Q: What does r2SCAN+rVV10//rev-vdW-DF2 give for Ru(MeCp)2 adsorbed on Ru(0001) precovered with 7.5 NH per nm² (1.59 nm² cell) (remark: the same calculation in rev-vdW-DF2 missed its lab check on clean surfaces; the layer has a lower arrangement that the search missed)?
A: The adsorption energy (negative if bound) is -1.19 eV.

Task: estimate the harmonic transition-state theory on RPBE//rev-vdW-DF2 result for the elementary step SiI3OCH3* + * → SiI2OCH3* + I* on NbSi2(10-12) with Si termination (remark: further bonds break past the saddle).
Answer: log10 of the backward rate constant in s⁻¹ (300 °C, per site at unit coverages) 0.2 and log10 of the reaction probability per collision from the gas (300 °C) -10.2